amorphous In-Zn oxide (In:Zn = 1:1), O atom (bonded to 3 In and 1 Zn; 3.76 Å from the defect) at an O vacancy with one H 3.4 Å away (charge -1; as H on metal; the missing O was bonded to 3 In and 1 Zn; the metals nearest to the vacant site are Zn at 1.6 Å, In at 1.9 Å, In at 1.9 Å, In at 2.8 Å and In at 3.4 Å) / HSE06 on r2SCAN geometries (remark: such values missed their lab check; a learned potential made the glass; it may ionize in a larger cell; metals trap two of the electrons, and in HSE06 such forms are almost never as stable as charge +1) / quadrupole coupling C_Q of ¹⁷O: -1.88 MHz
a-In-Ga-O (cation ratio In:Ga = 1:2), O atom (bonded to 1 In and 3 Ga; 3.86 Å from the defect) at an O vacancy holding two H (charge 0; as two H on metals; the missing O was bonded to 2 In and 1 Ga; nearest metals Ga at 1.9 Å, Ga at 2.7 Å, In at 2.9 Å, Ga at 3.2 Å and In at 3.3 Å) / HSE06 on r2SCAN geometries (remark: such values missed their lab check; a learned potential made the glass) / quadrupole coupling C_Q of ¹⁷O: -2.83 MHz
amorphous In-Ga-Zn-O (In:Ga:Zn = 1:4:1), O atom (bonded to 3 Ga; 2.89 Å from the defect) at interstitial H (charge -1; as a hydroxyl; nearest metals Zn at 2.4 Å, Ga at 2.4 Å, Ga at 2.4 Å, Ga at 2.5 Å and Ga at 2.7 Å) / LAK on r2SCAN geometries (remark: such values missed their lab check; a learned potential made the glass; metals trap two of the electrons, and in HSE06 such forms are almost never as stable as charge +1; includes a lasting rearrangement of the glass) / quadrupole coupling C_Q of ¹⁷O: 5.07 MHz
a-In-Zn-O (cation ratio In:Zn = 1:3), O atom (bonded to 2 In and 3 Zn; to 2 In and 2 Zn without the defect; 3.81 Å from the defect) at an O vacancy with one H 2.1 Å away (charge -1; as H on metal; the missing O was bonded to 2 In and 2 Zn; the metals nearest to the vacant site are Zn at 1.7 Å, In at 2.0 Å, Zn at 2.3 Å, In at 2.6 Å and Zn at 2.6 Å) / r2SCAN meta-GGA (remark: such values missed their lab check; a learned potential made the glass; it may ionize in a larger cell; metals trap two of the electrons, and in HSE06 such forms are almost never as stable as charge +1) / quadrupole coupling C_Q of ¹⁷O: -1.76 MHz / field-gradient asymmetry η: 0.80
a-In-Zn-O (cation ratio In:Zn = 5:1), O atom (bonded to 3 In and 1 Zn; to 4 In without the defect; 2.92 Å from the defect) at an O vacancy (charge +2; the missing O was bonded to 4 In; nearest metals In at 2.0 Å, In at 2.5 Å, In at 2.9 Å, In at 3.0 Å and Zn at 3.2 Å) / LAK on r2SCAN geometries (remark: such values missed their lab check; a learned potential made the glass; includes a lasting rearrangement of the glass) / quadrupole coupling C_Q of ¹⁷O: -3.30 MHz
amorphous In-Ga-Zn-O (In:Ga:Zn = 3:2:1), O atom (bonded to 1 In and 2 Ga; 3.94 Å from the defect) at an O vacancy with two H 2.1 and 4.1 Å away (charge +2; as one H on metal and a hydroxyl; the missing O was bonded to 1 In and 2 Ga; the metals nearest to the vacant site are Ga at 2.4 Å, In at 2.5 Å, Ga at 2.6 Å, In at 3.2 Å and In at 3.3 Å) / HSE06 on r2SCAN geometries (remark: such values missed their lab check; a learned potential made the glass) / quadrupole coupling C_Q of ¹⁷O: 6.32 MHz
amorphous InGaZnO4 (cooled at 3 K/ps), O atom (bonded to 2 In, 1 Ga and 1 Zn; 2.78 Å from the defect) at an O vacancy holding two H (charge 0; as two H on metals; the missing O was bonded to 2 In and 2 Zn; nearest metals In at 2.0 Å, Zn at 2.0 Å, Zn at 2.2 Å, In at 2.7 Å and Ga at 3.3 Å) / HSE06 on r2SCAN geometries (remark: such values missed their lab check; a learned potential made the glass) / quadrupole coupling C_Q of ¹⁷O: -3.08 MHz
amorphous In-Ga-Zn oxide (In:Ga:Zn = 1:3:2), O atom (bonded to 2 Ga and 1 Zn; 2.87 Å from the defect) at an O vacancy (charge 0; the missing O was bonded to 2 Ga and 1 Zn; nearest metals Ga at 1.7 Å, Ga at 1.7 Å, Zn at 2.8 Å, Ga at 3.2 Å and Ga at 3.3 Å) / r2SCAN meta-GGA (remark: such values missed their lab check; a learned potential made the glass) / quadrupole coupling C_Q of ¹⁷O: 5.20 MHz / field-gradient asymmetry η: 0.38